Computed values

| Crystal | Case | Functional | Outward normal displacement of W at t = 107.4 fs [Å] | Outward normal displacement of W at t = 132.34 fs [Å] | Outward normal displacement of W at t = 164.15 fs [Å] | Outward normal displacement of W at t = 198.2 fs [Å] | Outward normal displacement of W at t = 233.77 fs [Å] |
|---|---|---|---|---|---|---|---|
| clean W(110) + 10.6 O/nm² | recoil ejection of W from the surface, surface-normal outward recoil, Er = 17.97 eV, W with 10 W-W / 3 W-O bonds to the surface, 1.16 Å below the topmost atom, lateral cell 0.85 nm², 0 K, one trajectory | r2SCAN molecular dynamics | 3.53 | 4.01 | 4.53 | 5.04 | 5.54 |